DFT results

NaLiMgO2 (P3m1) / r2SCAN / electron effective mass m_n* (density of states) 0.41 m0 / conduction-band effective DOS at room temperature 6.7e+18 cm⁻³ / energy difference between the first and second conduction bands 4.66 eV / hole mass 3.3 m0 / density of states effective mass of holes 8.5 m0 / effective density of states at the valence band edge at room temperature 6.3e+20 cm⁻³
BiNa2IO6 (P2_1/c) / r2SCAN / electron effective mass m_n* (density of states) 0.69 m0 / conduction-band effective DOS at room temperature 1.4e+19 cm⁻³ / energy difference between the first and second conduction bands 0.02 eV / hole mass 1.6 m0 / density of states effective mass of holes 2.6 m0 / effective density of states at the valence band edge at room temperature 1.1e+20 cm⁻³